Computed values

G0W0@r2SCAN gives Mg4V2O9 (P-3c1) a calculated direct QP gap (G₀W₀+SOC) of 3.95 eV and a calculated ΔEg (direct minus fundamental, SOC-corrected G0W0) of 0.04 eV.

G0W0@r2SCAN gives MgAlSiP3 (C222_1) a calculated direct QP gap (G₀W₀+SOC) of 2.71 eV and a calculated ΔEg (direct minus fundamental, SOC-corrected G0W0) of 0.27 eV.

G0W0@r2SCAN (with r2SCAN's spin-orbit coupling added) predicts that Ga4SnSb2Se (I-42m) has a calculated direct QP gap (G₀W₀+SOC) of 0.49 eV and a calculated ΔEg (direct minus fundamental, SOC-corrected G0W0) of 0.00 eV.

G0W0@r2SCAN (with r2SCAN's spin-orbit coupling added) gives BiBr3 (bismuth bromide) (R-3c) a calculated direct QP gap (G₀W₀+SOC) of 1.99 eV and a calculated ΔEg (direct minus fundamental, SOC-corrected G0W0) of 0.00 eV.

G0W0@r2SCAN gives Li2SiO3 (lithium metasilicate) (Cmc2_1) a calculated direct QP gap (G₀W₀+SOC) of 9.34 eV and a calculated ΔEg (direct minus fundamental, SOC-corrected G0W0) of 0.36 eV.

G0W0@r2SCAN (with r2SCAN's spin-orbit coupling added) predicts that Ga2GeTe (I-42d) has a calculated direct QP gap (G₀W₀+SOC) of 1.01 eV and a calculated ΔEg (direct minus fundamental, SOC-corrected G0W0) of 0.00 eV.

G0W0@r2SCAN (with r2SCAN's spin-orbit coupling added) gives cubic BaZrO3 (Pm-3m) a calculated direct QP gap (G₀W₀+SOC) of 5.41 eV and a calculated ΔEg (direct minus fundamental, SOC-corrected G0W0) of 0.28 eV.

G0W0@r2SCAN (with r2SCAN's spin-orbit coupling added) gives Ba3AlO4F (I4/mcm) a calculated direct QP gap (G₀W₀+SOC) of 6.34 eV and a calculated ΔEg (direct minus fundamental, SOC-corrected G0W0) of 0.00 eV.

G0W0@r2SCAN (with r2SCAN's spin-orbit coupling added) gives rutile SnO2 (P42/mnm) a calculated direct QP gap (G₀W₀+SOC) of 3.41 eV and a calculated ΔEg (direct minus fundamental, SOC-corrected G0W0) of 0.00 eV.

G0W0@r2SCAN gives B3O2F5 (P2_1) a calculated direct QP gap (G₀W₀+SOC) of 13.56 eV and a calculated ΔEg (direct minus fundamental, SOC-corrected G0W0) of 0.03 eV.

G0W0@r2SCAN (with r2SCAN's spin-orbit coupling added) gives CdGeS (Pmn2_1) a calculated direct QP gap (G₀W₀+SOC) of 1.13 eV and a calculated ΔEg (direct minus fundamental, SOC-corrected G0W0) of 0.00 eV.

G0W0@r2SCAN (with r2SCAN's spin-orbit coupling added) gives Zr3SnO8 (P1) a calculated direct QP gap (G₀W₀+SOC) of 5.59 eV and a calculated ΔEg (direct minus fundamental, SOC-corrected G0W0) of 0.02 eV.

G0W0@r2SCAN (with r2SCAN's spin-orbit coupling added) gives double perovskite Sr2ScSbO6 (P2_1/c) a calculated direct QP gap (G₀W₀+SOC) of 6.57 eV and a calculated ΔEg (direct minus fundamental, SOC-corrected G0W0) of 0.00 eV.

G0W0@r2SCAN (with r2SCAN's spin-orbit coupling added) gives Th3N4 (thorium(IV) nitride) (I-43d) a calculated direct QP gap (G₀W₀+SOC) of 2.33 eV and a calculated ΔEg (direct minus fundamental, SOC-corrected G0W0) of 0.00 eV.

G0W0@r2SCAN (with r2SCAN's spin-orbit coupling added) gives double perovskite cesium sodium bismuth chloride a calculated direct QP gap (G₀W₀+SOC) of 5.52 eV and a calculated ΔEg (direct minus fundamental, SOC-corrected G0W0) of 0.31 eV.

G0W0@r2SCAN (with r2SCAN's spin-orbit coupling added) gives Cs2SrO2 (Ibam) a calculated direct QP gap (G₀W₀+SOC) of 3.76 eV and a calculated ΔEg (direct minus fundamental, SOC-corrected G0W0) of 0.01 eV.